formula & symmetry & lab value & theory & remark & result \\
\hline
Hf₂Si₂SO₇ & Cm, No. 8 & - & MACE-MPA-0 (machine-learned potential) & - & shear modulus (Hill average) 58.79 GPa; Young's modulus (Hill average) 150.0 GPa; Poisson's ratio (Hill average) 0.276; longitudinal speed of sound in a polycrystal 5.568 km/s; transverse speed of sound in a polycrystal 3.098 km/s; elastic Debye temperature 441.6 K \\
BaSO4 & Cmcm & BaSO4 (barite, Pnma): shear modulus = 22.8 GPa, Young's modulus = 57.8 GPa (polycrystal, natural massive barite), Poisson's ratio = 0.31 (isotropic polycrystalline average), longitudinal speed of sound = 4.37 km/s (isotropic polycrystal average), transverse speed of sound = 2.27 km/s (isotropic polycrystal average) & SevenNet-0 (machine-learned potential) & - & shear modulus (Hill average) 15.27 GPa; Young's modulus (Hill average) 40.98 GPa; Poisson's ratio (Hill average) 0.342; longitudinal speed of sound in a polycrystal 4.169 km/s; transverse speed of sound in a polycrystal 2.042 km/s; elastic Debye temperature 262.3 K \\
cadmium thiogallate (CdGa₂S₄) & - & - & DFT-r2SCAN & - & shear modulus (Hill average) 23.23 GPa; Young's modulus (Hill average) 59.16 GPa; elastic constant C11 63.46 GPa; elastic constant C12 28.66 GPa; elastic constant C13 36.78 GPa \\
Sn₂Si₄C₅Ge & Pm, No. 6 & - & PET-OMat-S (machine-learned potential) & - & shear modulus (Hill average) 100.7 GPa; Young's modulus (Hill average) 243.5 GPa; Poisson's ratio (Hill average) 0.210; Vickers hardness (empirical estimate) 15.20 GPa; longitudinal speed of sound in a polycrystal 7.535 km/s; transverse speed of sound in a polycrystal 4.567 km/s \\
GaInTe₂ & P4/mmm, No. 123 & - & PET-MAD-S 1.6 (machine-learned potential) & - & shear modulus (Hill average) 21.62 GPa; Young's modulus (Hill average) 55.48 GPa; elastic constant C11 70.20 GPa; elastic constant C12 34.92 GPa; elastic constant C13 22.94 GPa; elastic constant C33 82.06 GPa \\
elemental sulfur & P3₁21, No. 152 & S (Fddd): Young's modulus = 19.5 GPa; S (amorphous, glassy): shear modulus = 2.1 GPa (273 K) & DFT-PBEsol & doubtful & shear modulus (Hill average) 6.91 GPa; Young's modulus (Hill average) 17.37 GPa; elastic constant C11 7.27 GPa; elastic constant C12 2.69 GPa; elastic constant C13 7.53 GPa; elastic constant C33 119.7 GPa \\
In₆P₅As & P3m1, No. 156 & - & MACE-MPA-0 (machine-learned potential) & - & shear modulus (Hill average) 26.97 GPa; Young's modulus (Hill average) 71.21 GPa; elastic constant C11 108.8 GPa; elastic constant C12 48.08 GPa; elastic constant C13 41.03 GPa; elastic constant C33 115.8 GPa \\
CrMo₂N₃ & R-3c, No. 167 & - & MACE-MPA-0 (machine-learned potential) & - & shear modulus (Hill average) 168.5 GPa; Young's modulus (Hill average) 437.2 GPa; energy relative to the R-3 order 18.55 meV/atom; Poisson's ratio (Hill average) 0.297; longitudinal speed of sound in a polycrystal 8.343 km/s; transverse speed of sound in a polycrystal 4.484 km/s \\